Computed values

ScZrF7 (Imm2) | r2SCAN+rVV10 | enthalpy of formation: -4.15 eV/atom
CaLaThB3N6 (P-1) | r2SCAN+rVV10 | enthalpy of formation: -1.60 eV/atom
Nb4Mn6CoSi (P-3m1) | r²SCAN | enthalpy of formation: -0.20 eV/atom
Cu4MgO3 (P-42c) | r²SCAN | enthalpy of formation: -0.83 eV/atom
Cr2CAs (P63/mmc) | r²SCAN | enthalpy of formation: -0.13 eV/atom
chalcopyrite CdGeAs2 (I-42d) | r2SCAN+rVV10 | enthalpy of formation: -0.13 eV/atom [experimental value: formation enthalpy -64.8 kJ/mol]
YZr2Te3 (P-6m2) | r2SCAN+rVV10 | enthalpy of formation: -1.21 eV/atom
Mn3FeB16 (P2/m) | r²SCAN | enthalpy of formation: -0.20 eV/atom
T′-lanthanum cuprate | r2SCAN+U | enthalpy of formation: -2.95 eV/atom
Rh2OS2 (P-3c1) | r2SCAN+rVV10 | enthalpy of formation: -0.67 eV/atom
Cr5In3Si2 (P-1) | r²SCAN | enthalpy of formation: -0.03 eV/atom
ytterbium (Yb) (Fm-3m) | r²SCAN | enthalpy of formation: 0.00 eV/atom
Ge3MoN3 (P-1) | r²SCAN | enthalpy of formation: -0.20 eV/atom
Al5N4 (Cmc21) | r²SCAN | enthalpy of formation: -1.33 eV/atom
BiFe3O6 (Pc) | r2SCAN+U+rVV10 | enthalpy of formation: -1.59 eV/atom
MoMnCo2 (Cmcm), non-spin-polarized | r²SCAN | enthalpy of formation: 0.32 eV/atom
BaCu2O4 (P4/mnc), non-spin-polarized | r²SCAN | enthalpy of formation: -1.39 eV/atom
BaW2P2Se2 (Pmm2) | r2SCAN+rVV10 | enthalpy of formation: -0.76 eV/atom
τ-boride Ti3Co20B6 | r²SCAN | enthalpy of formation: -0.27 eV/atom
ScGeO2(BO3) (P-1) | r²SCAN | enthalpy of formation: -2.65 eV/atom
YAg2ScO4 (P21/m) | r²SCAN | enthalpy of formation: -2.47 eV/atom
InSnSiN3 (Pca21) | r2SCAN+rVV10 | enthalpy of formation: -0.48 eV/atom
NiZrWN4 (Pnma) | r²SCAN | enthalpy of formation: -0.75 eV/atom
NbVS3 (P6322) | r2SCAN+rVV10 | enthalpy of formation: -1.34 eV/atom